Computed values

compound  case  theory  remark  estimated residual outward kinetic energy of AlF after escape, for a recoil energy of 8.25 eV [eV]  estimated residual outward kinetic energy of AlF after escape, for a recoil energy of 9.7 eV [eV]
initially bare Al(110), then modified (added F: 6.7 per nm²)  recoil ejection of AlF from the surface, kick along the outward normal to the group AlF as a whole, which has 4 Al-F bonds to the surface and whose Al lies 1.64 Å below the highest atom, 0.90 nm² cell at 0 K  r2SCAN molecular dynamics  not checked against measurements  0.55  2.03